Computed values

formula, method, remark, n-type Schottky barrier [eV], p-type Schottky barrier [eV]
face-centered cubic Pd(100)/monoclinic Li₃TaO₄(001) Schottky contact, r2SCAN+rVV10 with HSE06 band edges, this method failed a lab check: a barrier's change between two metals on one substrate, 2.72, 3.44
cubic YP(100)/tetragonal Cu₂WS₄(001) Schottky contact, r2SCAN+rVV10 with HSE06 band edges, this method failed a lab check: a barrier's change between two metals on one substrate, 0.26, 2.04